Formula  Space group  Theory  Free-carrier plasma frequency [eV]  RMS Fermi velocity [×10⁵ m/s]  ρ_0λ product [×10⁻¹⁶ Ω m²]  Minimum plasma frequency [eV]  Maximum plasma frequency [eV]  ρλ along the most favorable axis [×10⁻¹⁶ Ω m²]
BiU₃O₄  P4/mmm, No. 123  r2SCAN+U  2.25  3.14  39.9  0.74  2.71  29.2